Computed values

diamond cubic Si, iron on a lattice site (FeSi), charge -1, spin 5/2, about Td symmetry, nucleus: Si with 3 Si at 2.34 Å and 1 Fe at 2.39 Å, 2.39 Å from the atom with the most spin, mean of 4 alike by DD-PBE0 on HSE06 geometries (remark: the isotropic part lacks core polarization) -> isotropic ²⁹Si hyperfine parameter A_iso -6.96 MHz, ²⁹Si anisotropic HFCC A_aniso (A∥ = A_iso + 2A_aniso) -3.05 MHz